{"compound": "K2CdGe2O6", "space_group": "C2221", "method": "r2SCAN", "electron density of states mass [m_e]": 0.43, "effective density of conduction states at 300 K [per cm³]": 7e+18, "distance to the next conduction band [eV]": 1.26, "hole mass [m_e]": 3.3, "hole density of states mass [m_e]": 3.2, "effective density of valence states at 300 K [per cm³]": 1.4e+20}
{"compound": "monoclinic Cs2Fe(SO4)2·6H2O", "space_group": "#14", "method": "r2SCAN+U", "magnetisation [T]": 0.13}
{"compound": "K3PbS3", "space_group": "C2/m", "method": "r2SCAN+rVV10", "electrons per atom (filled shells, K 3p)": 6.0, "band centre from the valence band top (filled shells, K 3p) [eV]": -13.61, "electrons per atom (filled shells, Pb 6s)": 1.4, "band centre from the valence band top (filled shells, Pb 6s) [eV]": -8.62, "electrons per atom (filled shells, Pb 6p)": 2.1, "electrons per atom (filled shells, S 3p)": 5.0}
{"compound": "monoclinic Tl2CrUSe4", "space_group": "#10", "method": "r2SCAN+rVV10", "volume [Å³/atom]": 27}
{"compound": "monoclinic Sr4PI5", "space_group": "#12", "method": "r2SCAN+rVV10", "distance to the next valence band [eV]": 0.10}
{"compound": "MgZr3NiIr2Al2", "space_group": "Amm2", "method": "r2SCAN", "electrons per atom (filled shells, Zr 4d)": 3.1, "band centre from the Fermi level (filled shells, Zr 4d) [eV]": -2.55, "electrons per atom (filled shells, Ni 3d)": 8.9, "band centre from the Fermi level (filled shells, Ni 3d) [eV]": -2.11, "electrons per atom (filled shells, Ir 5d)": 8.0, "band centre from the Fermi level (filled shells, Ir 5d) [eV]": -3.16}
{"compound": "Sc3InCN", "space_group": "P-3m1", "method": "r2SCAN", "colour CIELAB (L*)": 74, "colour CIELAB (a*)": 2, "colour CIELAB (b*)": 14, "colour CIELAB (C*)": 14}
{"compound": "tetragonal LaIn8", "space_group": "#139", "method": "r2SCAN", "colour CIELAB (L*)": 93, "colour CIELAB (a*)": -1, "colour CIELAB (b*)": 1, "colour CIELAB (C*)": 1}